First-principles data

* bare Ir(111), surface Ir atom (bonded to 9 Ir, and to O of the adsorbate; level with the adsorbate-free surface's top heavy atom) beside intact adsorbed N2O, coverage 0.98 per nm²: PBEsol ΔSCF on r²SCAN+rVV10 geometries (remark: at best metastable, as a reacted form is lower) Ir 4f7/2 BE (vs. E_F, one-point calibration to experiment) 60.75 eV, Ir 4f7/2 CLS relative to the substrate component -0.06 eV